## interstitial H in the near-interface region of a pseudomorphic Al₀.₂₅Ga₀.₇₅N/GaN(0001) heterostructure, 5.0 Å into the Al0.25Ga0.75N from interface 1, the Ga face, (0001), of GaN against Al0.25Ga0.75N, bonded to 1 Ga + 1 N at charge +1, bonded to 1 Al + 2 Ga at charge -1, Fermi level at the VBM of GaN, against H2 molecules
HSE06 results
remark: one site in one model; not checked against measurements
formation energy (charge +1): -0.69 eV
formation energy (charge 0): 2.99 eV
formation energy (charge -1): 4.97 eV

## tetragonal La₂BiN (P4/nmm), cell and coordinates from the r²SCAN meta-GGA
r2SCAN + SOC + Boltzmann transport with a constant relaxation time results
remark: the same calculation in r2SCAN missed its lab check on Hall coefficients for a constant mean free path; without dispersion, so weakly bound layers or chains may lie too far apart; its Fermi surface is small, so slight doping could change this greatly; it has a gap, or nearly one, in some functional, so may be no metal
ordinary weak-field Hall coefficient at 295 K (negative if electron-like) (field along a): 146 ×10⁻¹⁰ m³/C
ordinary weak-field Hall coefficient at 295 K (negative if electron-like) (field along c): 54.0 ×10⁻¹⁰ m³/C
ordinary weak-field Hall coefficient at 295 K (negative if electron-like) (averaged over directions): 115 ×10⁻¹⁰ m³/C

## non-crystalline In-Ga oxide of metal composition In:Ga = 2:1, O atom (bonded to 3 In and 1 Ga at 1.95 to 2.39 Å), defect-free quenched configuration #2
r2SCAN results
remark: such values missed their lab check; a learned potential made the glass
quadrupole coupling C_Q of ¹⁷O: 2.63 MHz
field-gradient asymmetry η: 0.59

## gas-phase dissociative electron attachment e⁻ + Cu(NHMe) → Cu⁻ + NHMe
r2SCAN-D4//ωB97X-D3(BJ) results
remark: not checked against measurements
thermochemical threshold energy at 0 K: 0.93 eV

## reaction Mo((CH3)3CN)2(N(CH3)2)2(g) + 5 chd(g) → Mo(s) + 5 cyclo[CH2CH2CH2CH2CHCH](g) + 2 CH3C(CH2)CH3(g) + 4 HCN(g), chd: 1,3-cyclohexadiene
optB88-vdW//rev-vdW-DF2 results
remark: this method missed its lab check, putting depositions too far uphill
electronic reaction energy: 2.35 eV
reaction free energy with each gas at 1 bar (200 °C): -1.49 eV
reaction free energy with each gas at 1 bar (300 °C): -2.23 eV
reaction free energy with each gas at 1 bar (400 °C): -2.95 eV

## ZrO2 (Pca21), interstitial K, with the pure elements as reservoirs
r2SCAN with HSE06 band edges results
remark: a lower state may be missing; not checked against measurements
formation energy with Fermi level in mid gap: 5.20 eV
most stable charge with Fermi level in mid gap: 1 e

## Y-doped layered hexagonal Ga₀.₇₅Sc₀.₂₅N (8.33% of cation sites, layers held flat), 0 GPa, Ga₃₂Sc₁₂Y₄N₄₈ quasirandom supercell, single configuration
PBEsol results
remark: not checked against measurements
lattice constant a: 3.476 Å
lattice constant c: 4.596 Å

## gas-phase dissociative electron attachment e⁻ + YEtCl2 → YEtCl⁻ + Cl
ωB97M-V//ωB97X-D3(BJ) results
remark: not checked against measurements
thermochemical threshold energy at 0 K: 4.40 eV